Calculated properties

Crystal	System	Theory	Remark	Result
clean Ag(111)	ordered monolayer of the alcohol C10H5F17O (R-OH → RO* + ½ H2, R = 1H,1H,2H,2H-perfluorodecyl)	rev-vdW-DF2	not checked against measurements; a small difference, which magnifies errors	grafting energy per additional molecule between grafting densities of 2.32 and 2.78 nm⁻² (negative = favourable) -0.6 eV; grafting energy per additional molecule between grafting densities of 2.78 and 3.47 nm⁻² (negative = favourable) -0.1 eV
clean monoclinic ZrO₂(-111)	ordered monolayer of the carboxylic acid C12H25NO2 (R-COOH → RCOO* + H*, R = 11-aminoundecyl, H* on a surface anion)	rev-vdW-DF2	not checked against measurements; a small difference, which magnifies errors	grafting energy per additional molecule between grafting densities of 2.25 and 4.51 nm⁻² (negative = favourable) -2.5 eV
clean Pt(111)	ordered monolayer of the phosphonic acid C7H9O3P (R-PO(OH)2 → RPO3H* + ½ H2, R = benzyl)	r²SCAN+rVV10 on rev-vdW-DF2 geometries	not checked against measurements; a small difference, which magnifies errors	grafting energy per additional molecule between grafting densities of 4.28 and 5.00 nm⁻² (negative = favourable) 0.0 eV
bare GaN(10-10)	ordered monolayer of the carboxylic acid C13H10O2 (R-COOH → RCOO* + H*, R = biphenyl-4-yl, H* on a surface anion)	rev-vdW-DF2	not checked against measurements; a small difference, which magnifies errors	grafting energy per additional molecule between grafting densities of 2.43 and 3.04 nm⁻² (negative = favourable) -4.5 eV; grafting energy per additional molecule between grafting densities of 3.04 and 4.06 nm⁻² (negative = favourable) -2.9 eV